Computed values

formula  space group  case  functional  remark  result
zinc-blende CdTe  F-43m  As on Te's site  HSE06 hybrid DFT  a further charge may be stable; not checked against measurements  highest stable charge q 0.00 e; lowest stable charge state -1 e
InAlP2  #115  substitutional Cd impurity at the In site  r²SCAN with HSE06 band edges  this method missed its lab check  highest stable charge q 0.00 e; lowest stable charge state -1 e
CuAu-I GaAlAs2  -  substitutional Re impurity at the Ga site, an ordered alloy  DD-RSH-CAM  a charge may not be stable  highest stable charge q 2 e
orthorhombic Sb2Se3  #62  substitutional Pt impurity at the Sb site, on the 4c site with 6 Se neighbours at a mean 2.95 Å  DD-RSH-CAM  a charge may not be stable  highest stable charge q 3 e; lowest stable charge state -3 e
Ga7AlAs8  #216  substitutional Sn impurity at the Ga site, an ordered alloy, on the 4a site with 4 As neighbours at a mean 2.46 Å  r²SCAN with HSE06 band edges  this method missed its lab check  highest stable charge q 1 e; lowest stable charge state 0.00 e
MgZnO2  #26  substitutional Nb impurity at the Zn site, an ordered alloy  HSE06 hybrid DFT  a further charge may be stable  highest stable charge q 3 e; lowest stable charge state 0.00 e
rhombohedral Bi2Se3  -  substitutional Be impurity at the Bi site  r²SCAN+rVV10 with HSE06 band edges  this method missed its lab check  highest stable charge q 0.00 e; lowest stable charge state -1 e
Al7BN8  #8  substitutional Cr impurity at the B site, an ordered alloy  DD-RSH-CAM  this method missed its lab check  highest stable charge q 1 e
MgZn3Se4  #215  interstitial Mo atom, an ordered alloy  r²SCAN with HSE06 band edges  a lower state may be missing  highest stable charge q 3 e; lowest stable charge state 0.00 e
InAl3P4  #215  interstitial Pd atom, an ordered alloy  r²SCAN with HSE06 band edges  a lower state may be missing; a further charge may be stable  highest stable charge q 1 e; lowest stable charge state 0.00 e
InAl7N8  #8  substitutional Se impurity at the N site, an ordered alloy, on the 2a site with 4 Al neighbours at a mean 1.94 Å  r²SCAN with HSE06 band edges  a further charge may be stable; this method missed its lab check  highest stable charge q 1 e; lowest stable charge state 0.00 e
Pb2ZrTiO6  #160  substitutional Co impurity at the Ti site  DD-RSH-CAM  a further charge may be stable; this method missed its lab check  highest stable charge q 4 e; lowest stable charge state -2 e
alpha-BeO  -  substitutional Na impurity at the Be site  HSE06 hybrid DFT  a lower state may be missing; a further charge may be stable; not checked against measurements  highest stable charge q 1 e; lowest stable charge state -1 e
cubic Sc2O3  #206  substitutional Br impurity at the O site  HSE06 hybrid DFT  a further charge may be stable; the carriers may be the host's own; a charge may not be stable; this method missed its lab check  highest stable charge q 5 e
MgZn7Se8  #216  substitutional C impurity at the Zn site, an ordered alloy, on the 24g site with 4 Se neighbours at a mean 2.46 Å  HSE06 hybrid DFT  -  highest stable charge q 2 e; lowest stable charge state -1 e
MgZnSe2  #115  interstitial Co atom, an ordered alloy  HSE06 hybrid DFT  a lower state may be missing; a further charge may be stable; this method missed its lab check  highest stable charge q 2 e; lowest stable charge state 0.00 e
rhombohedral GeTe  -  interstitial Na atom  HSE06 hybrid DFT  a lower state may be missing; a further charge may be stable; this method missed its lab check  highest stable charge q 1 e; lowest stable charge state 0.00 e
InAl3As4  #215  substitutional Ir impurity at the In site, an ordered alloy  HSE06 hybrid DFT  a charge may not be stable; a further charge may be stable  highest stable charge q 2 e; lowest stable charge state -3 e
Mg3CdTe4  P-43m  interstitial F, an ordered alloy  r²SCAN+rVV10 with HSE06 band edges  a lower state may be missing  highest stable charge q 1 e; lowest stable charge state -1 e
BiSbTe3  #10  substitutional Zn impurity at the Bi site, an ordered alloy  r²SCAN+rVV10 with HSE06 band edges  this method missed its lab check  highest stable charge q 0.00 e; lowest stable charge state -1 e
GaAl7N8  #8  interstitial Ag atom, an ordered alloy  r²SCAN with HSE06 band edges  a lower state may be missing  highest stable charge q 2 e; lowest stable charge state -1 e
rock-salt PbSe  Fm-3m  interstitial Mo  r²SCAN+rVV10 with HSE06 band edges  a lower state may be missing; a further charge may be stable; this method missed its lab check  highest stable charge q 4 e; lowest stable charge state 1 e
Y3Al5O12 garnet  -  substitutional Pd impurity at the Al site, on the 16a site with 6 O neighbours at a mean 1.92 Å  r²SCAN with HSE06 band edges  -  highest stable charge q 1 e; lowest stable charge state -3 e
inverse spinel Zn2SnO4  #91  interstitial Cu atom  DD-RSH-CAM  a lower state may be missing; the carriers may be the host's own; a charge may not be stable; this method missed its lab check  highest stable charge q 3 e
tetragonal HfO2  -  substitutional Ag impurity at the Hf site  r²SCAN with HSE06 band edges  a further charge may be stable  highest stable charge q 1 e; lowest stable charge state -4 e
HfZrO4  P-1  Rh on Zr's site, an ordered alloy  r²SCAN with HSE06 band edges  a further charge may be stable  highest stable charge q 2 e
GaAl3P4  #215  substitutional Ru impurity at the Al site, an ordered alloy  DD-RSH-CAM  -  highest stable charge q 1 e
rutile GeO2  -  substitutional Pt impurity at the Ge site  HSE06 hybrid DFT  -  highest stable charge q 1 e; lowest stable charge state 0.00 e
GaAlSb2  P-4m2  Hf on Ga's site, an ordered alloy  HSE06 hybrid DFT  this method missed its lab check  highest stable charge q 1 e; lowest stable charge state 0.00 e
Zn4SeS3  #215  substitutional F impurity at the Se site, an ordered alloy  DD-RSH-CAM  this method missed its lab check  highest stable charge q 1 e; lowest stable charge state -1 e
cubic La2O3  Ia-3  F on O's site  HSE06 hybrid DFT  a further charge may be stable; this method missed its lab check  highest stable charge q 1 e; lowest stable charge state 0.00 e
MgAl2O4 spinel  -  interstitial Si atom  r²SCAN with HSE06 band edges  a lower state may be missing; the guest may have taken a host atom's site  highest stable charge q 4 e